compound & space group & system & functional & remark & result \\
\hline
defective α-AlF3(01-12) surface with one AlF3 added as an ad-unit & - & ligand transfer F* + Hhfac → hfac* + HF, which hands hfac to the added Al atom (originally bonded to 5 F), 1.92 nm² surface cell & r2SCAN+rVV10 & not checked against measurements & adsorption energy E_ads prior to reaction, with negative values for exothermic adsorption -1.88 eV; energy of the adsorbed products relative to the separated reactants, before desorption 0.17 eV; reaction energy with the surface in its lowest-energy configuration found, separated reactants to separated products -0.66 eV \\
γ-InSe (R3m) doped with Br on 3.12% of the Se sites (5.3×10²⁰ cm⁻³) & - & bulk layered crystal, periodic array of neutral dopants, site bound to 3 In within the top half of its layer (z axis), at the pristine r2SCAN+rVV10 lattice, dopant on a 3m site, spin-orbit coupling not included & TASK on r2SCAN+rVV10 geometries & not checked against measurements & calculated bandgap of the undoped material 1.483 eV \\
InAs (space group F-43m) doped with 5.6×10²⁰ cm⁻³ Sc occupying 3.12% of the In sublattice & - & non-SOC calculation, ordered array of charge-neutral dopants, undoped r2SCAN+rVV10 cell parameters & TASK on r2SCAN geometries & not checked against measurements & no. of free carriers per dopant (host conduction or valence band) 0.00 \\
cubic ZnS (F-43m) with Al on 1.56% of the Zn sites (4.0×10²⁰ cm⁻³) & - & periodic array of neutral dopants, at the undoped r2SCAN lattice, no spin-orbit coupling & r2SCAN & not checked against measurements & penetration of the Fermi level into the conduction band 0.727 eV \\
cubic GaAs & - & Bi at the Ga position (BiGa), net spin moment: 1 μB for charge +1, 0 μB for charge 0 & HSE06 & such energies were too low in their lab check & Eem for electron capture at q = +1 (vertical, if radiative) 0.47 eV; optical ionization energy (vertical) for electron detrapping from charge 0 0.68 eV; vertical transition energy for radiative hole capture, initial charge state 0 0.67 eV; Franck-Condon photoionization energy for hole release from charge +1 0.88 eV \\
quartz-type GeO2 & - & N at the O position complexed with Y at the Ge position (NO–YGe), charge 0, spin 1, about C1 symmetry, nucleus: O with 2 Ge at 1.74 Å, 3.03 Å from the atom with the most spin & PBEsol on HSE06 geometries & - & a_iso(¹⁷O) -4.47 MHz; electron–nuclear dipolar coupling constant T for ¹⁷O (A∥ = A_iso + 2T) -1.29 MHz; electric quadrupole interaction constant eQV_zz/h of O-17 -7.38 MHz; site spin magnetisation (Voronoi-cell integration) 0.016 electrons \\
beta-Ga2O3 & C2/m & Be at the Ga position complexed with Hf at the Ga position (BeGa–HfGa), charge +1, spin 1/2, on the Ga site with 4 O at a mean 1.84 Å and the Ga site with 6 O at a mean 2.00 Å, about C1 symmetry, nucleus: O with 1 Be at 1.61 Å and 2 Ga at 1.83 to 1.95 Å, 2.67 Å from the atom with the most spin & PBEsol on HSE06 geometries & - & a_iso(¹⁷O) -3.15 MHz; electron–nuclear dipolar coupling constant T for ¹⁷O (A∥ = A_iso + 2T) -10.1 MHz; electric quadrupole interaction constant eQV_zz/h of O-17 4.63 MHz; site spin magnetisation (Voronoi-cell integration) 0.064 electrons \\
a-InGaZnO (In:Ga:Zn = 5:1:6) & - & Zn atom (bonded to 3 O and 1 H; to 4 O without the defect; 1.74 Å from the defect) at an O vacancy holding two H (charge +2; as one H on metal and a hydroxyl; the missing O was bonded to 4 Zn; nearest metals Zn at 1.9 Å, Zn at 1.9 Å, Zn at 2.0 Å, Zn at 2.0 Å and Ga at 3.6 Å) & LAK on r2SCAN geometries & such values missed their lab check; a learned potential made the glass & ⁶⁷Zn C_Q -20.9 MHz \\
hexagonal 2H-MoS2 (P63/mmc) with Mo sites 4.17% occupied by W (7.7×10²⁰ dopants/cm³) & - & neutral dopants periodically arranged in the layered bulk, cell fixed to the undoped r2SCAN+rVV10 one, spin-orbit interaction omitted & r2SCAN on r2SCAN+rVV10 geometries & not checked against measurements & Ec(K) − E_CBM in the undoped host 0.064 eV; change on doping of the K conduction-band valley energy relative to EC 0.008 eV \\
β-Si3N4 & - & Hf at the Si position complexed with O at the N position (HfSi–ON), charge 0, spin 1/2, on the N site with 3 Si at a mean 1.73 Å, about Cs symmetry, nucleus: Si with 4 N at 1.73 to 1.74 Å, 4.64 Å from the atom with the most spin & PBEsol on HSE06 geometries & this charge is never the stable one; the isotropic part lacks core polarization & ²⁹Si isotropic hf coupling (Axx + Ayy + Azz)/3 -51.5 MHz; anisotropic ²⁹Si hyperfine constant b (A∥ = a + 2b) -2.59 MHz \\
Pca2₁ Hf0.25Zr0.75O2 with 3.12% Ge on the cation sites & - & stress-free, single Zr24Hf7GeO64 special quasirandom structure, collective polarization reversal through the Pbcm intermediate with oxygen crossing the cation planes & HSE06 on r2SCAN+rVV10 geometries & - & calculated band gap Eg (at the transition state) 5.23 eV \\
H-terminated Si(111) (one H per top Si atom) with 3.5 H per nm² additionally adsorbed & - & reaction 1/2 H2(g) → H(surface), 1.15 nm² surface cell & RPBE//r2SCAN+rVV10 & r2SCAN+rVV10 missed its lab check on metals; a rebuilt layer, which a real surface needn't reach & average reaction energy from zero to this coverage 0.25 eV; mean energy of reaction for raising the coverage from 1.7 per nm² to this value 0.16 eV \\